DFT results

Q: What does r2SCAN+rVV10 give for CeGdH2Br4 (No. 187)?
A: The electron effective mass is 41.00 m_e.